elementary step *SiH2I → *SiH2 + *I on the Ni/Si-terminated (010) facet of NiSi in the cell setting with b < a < c / harmonic transition-state theory on RPBE//rev-vdW-DF2 / log10 of the forward rate constant in s⁻¹ (200 °C) 10.2 / log10 of the forward rate constant in s⁻¹ (300 °C) 10.6 / log10 of the forward rate constant in s⁻¹ (400 °C) 10.8 / log10 of the backward rate constant in s⁻¹ (300 °C, per site at unit coverages) 4.2
gaseous Si(vinyl)F2, name: difluoro(vinyl)silicon / ωB97X-D3(BJ) / Hirshfeld charge on the Si atom 0.44 e / Hirshfeld charge on the vinyl ligand -0.05 e / Hirshfeld charge on each F atom -0.20 e / Hirshfeld spin population on the Si atom 0.73 / Hirshfeld spin population on the vinyl ligand 0.14 / Hirshfeld spin population on each F atom 0.06
monoclinic InGaZnO4 (space group P2/m, No. 10), N-Si pair (N_{O}–Si_{Ga}), Ga and Zn ordered in rows, charge 0, on the O site with 2 Ga at 1.90 Å and 2 Zn at 1.99 to 2.34 Å, atom: N with 1 Si at 1.70 Å, 1 Ga at 1.93 Å and 2 Zn at 1.98 to 2.18 Å, part of the defect / PBEsol ΔSCF on r2SCAN geometries (remark: such values missed their lab check) / core-level N 1s binding-energy shift (relative to N on O's site at charge -1) 0.70 eV
gaseous CH2NMe2⁺, singlet, cation of: dimethylaminomethyl radical / ωB97X-D3(BJ) / zero-point energy 3.036 eV
regular network O atom close to the interface of amorphous Al2O3 on amorphous InGaZnO4, 3.8 Å into the amorphous InGaZnO4 from interface 1, total charge +1, reaction: O-H → H on another O, sought towards the channel's middle / r2SCAN + harmonic transition-state theory (remark: one path at one site in one model; the reactants have a lower arrangement; only H's modes are counted, with one too many at the saddle; no tunnelling; not checked against measurements) / kinetic isotope effect on the forward rate, hydrogen over deuterium (at 125 °C) 1.9 / kinetic isotope effect on the forward rate, hydrogen over deuterium (at 400 °C) 1.3
the reaction Mo(NH)(PF3)3* → MoN(PF3)3* + H* on Mo/N-terminated β-Mo2N(001) / optB88-vdW//rev-vdW-DF2 (remark: this method puts whole depositions too far uphill; the program warned about an electronic state) / reaction energy (each species adsorbed separately) 0.34 eV
orthorhombic Mo2C (space group Pbcn, No. 60), Al incorporated on the C sublattice (Al_{C}) / PBEsol on r2SCAN geometries (remark: not checked against measurements) / solution energy (against bulk Al and diamond) 5.15 eV
aqueous half-reaction [Cu(C4H13N3)(H2O)2]²⁺ + e⁻ ⇌ [Cu(C4H13N3)(H2O)]⁺ + H2O, ligand, in any protonation state: diethylenetriamine / LC-ωPBE-D3(BJ)/SMD//B3LYP-D4 with no outer waters and a literature proton hydration energy (remark: the same calculation in ωB97M-V/SMD missed its lab check; the method's mean absolute error on like measurements is 0.44 V) / standard reduction potential vs SHE -0.09 V
amorphous TiO2 surface bearing 4.1 OH groups per nm², reaction MoOF4 → MoOF3* + F*, A = 1.46 nm², P = 10 Pa / transition-state theory on r2SCAN+rVV10 (remark: this method missed its lab check on sticking probabilities; a lower path may exist; one patch of a glass that a learned potential made; with estimated vibrations) / log10 of the prefactor of the reaction from the adsorbed state in s⁻¹ (250 °C) 13.1 / log10 of the rate constant of the reaction from the adsorbed state in s⁻¹ (250 °C) 6.0
amorphous Si3N4 with 4.3 NH2 and 4.3 NH per 100 Å² of surface, reaction [C2H3O2]* + Hf(NEtMe)4 → NEtMe* + [C2H3O2]Hf(NEtMe)3 (Hf(NEtMe)4 = tetrakis(ethylmethylamido)hafnium) at a full inhibitor layer of acetic acid (bound by AcOH + NH2* → C2H3O2* + NH3; 4.3 per nm²), less one molecule per cell,, A = 1.16 nm² per cell / r2SCAN+rVV10 (remark: not checked against measurements; its edge-sharing tetrahedra may be unusually reactive; one patch of a glass that a learned potential made; the slab has a lower form) / reaction energy (from the separated reactants to the adsorbed products) -1.67 eV / reaction energy (from the separated reactants to the separated products) -0.74 eV
neutral S atom interacting with a neutral Ni atom in vacuum, lowest electronic state found, positive when Ni carries the partial positive charge / scalar-relativistic r2SCAN / dipole moment (0.5 Å apart) 0.27 D / dipole moment (0.6 Å apart) 3.55 D / dipole moment (0.7 Å apart) 4.92 D / dipole moment (0.8 Å apart) 3.81 D / dipole moment (0.9 Å apart) 3.12 D / dipole moment (1 Å apart) 0.98 D
neutral Ar atom interacting with a neutral Au atom in vacuum, lowest-lying state found, central collision (b = 0), energy in the centre-of-mass frame / scalar-relativistic ωB97M-V (remark: not checked against measurements) / distance of closest approach (at 1 eV) 2.233 Å / distance of closest approach (at 3 eV) 1.944 Å / distance of closest approach (at 10 eV) 1.649 Å / distance of closest approach (at 30 eV) 1.385 Å / distance of closest approach (at 100 eV) 1.095 Å / distance of closest approach (at 300 eV) 0.854 Å